amorphous In-Ga-Zn oxide (In:Ga:Zn = 1:2:1), Ga atom (bonded to 4 O; 2.85 Å from the defect) at interstitial H (charge -1; as H on metal; nearest metals Zn at 1.6 Å, In at 1.9 Å, Ga at 2.8 Å, In at 2.9 Å and In at 2.9 Å) by HSE06 on r2SCAN geometries (remark: such values missed their lab check; a learned potential made the glass; usually not the lowest form at this charge) -> gallium-71 quadrupolar coupling C_Q 10.4 MHz
BBr3/α-cristobalite SiO2(101), single-silanol density 4.9 nm⁻², associative (non-dissociative) adsorption at 0.61 nm⁻² by ωB97M-V//r2SCAN+rVV10 (remark: the same calculation in r2SCAN+rVV10 missed its lab check) -> adsorption energy (negative if bound) -0.86 eV